Q: What does AM05 give for AlScY2O6 [P-6m2] (keeping the La2ScAlO6 lattice)?
A: The hole mass (harmonic mean over directions) is 1.258 m_e.

Task: estimate the PET-OMat-S (machine-learned potential) result for Cu3AgAs4S4 [Pm] (-2% (001) biaxial strain).
Answer: volume 20 Å³/atom